{"formula": "surface reaction Zn(C2H5)(ads) + MoO2Br2(ads) → Zn(C2H5)Br(ads) + MoO2Br(ads) on Mo(110)", "xc": "rev-vdW-DF2", "remark": "this method missed its lab check; only an estimate, as no saddle converged; a reactant or product has no intact minimum", "ΔE‡ from the separately adsorbed reactants [eV]": 1.22}
{"formula": "the reaction Ir(acac)(CO)2* + O* → Ir(acac)(CO)* + CO2* on Ir(111)", "case": "acac: acetylacetonate", "xc": "RPBE//rev-vdW-DF2", "remark": "the saddle is only one stage's, and another may be higher; DFT didn't follow the whole path", "ΔE‡ from the separately adsorbed reactants [eV]": 2.08}
{"formula": "the reaction CH2C(CH2)O* + O* → CH2C(CH)O* + OH* on Ru(10-15)", "xc": "RPBE//rev-vdW-DF2", "ΔE‡ from the separately adsorbed reactants [eV]": 1.87}
{"formula": "CH3CH* + O* → CH2CH* + OH* on Rh(111)", "xc": "optB88-vdW//rev-vdW-DF2", "remark": "the same calculation in rev-vdW-DF2 missed its lab check", "ΔE‡ from the separately adsorbed reactants [eV]": 1.39}